{"formula": "amorphous In-Ga-Zn oxide (In:Ga:Zn = 2:1:2)", "case": "O atom (bonded to 2 In and 2 Zn; to 2 In and 1 Zn without the defect; 3.36 Å from the defect) at interstitial H (charge -1; as a hydroxyl; nearest metals In at 2.7 Å, Zn at 2.7 Å, Zn at 2.7 Å, Ga at 2.9 Å and Zn at 3.0 Å)", "xc": "DFT-r2SCAN", "remark": "not checked against measurements; a learned potential made the glass; metals trap two of the electrons, and in HSE06 such forms are almost never as stable as charge +1; includes a lasting rearrangement of the glass; without the cell's charged background, about 0.2 eV higher per unit of positive charge; with the core hole its sign may differ", "initial-state O 1s core-level binding energy shift relative to the O average in the defect-free film [eV]": -0.22, "initial-state O 1s core-level binding energy shift relative to the same atom in the defect-free structure [eV]": 0.02}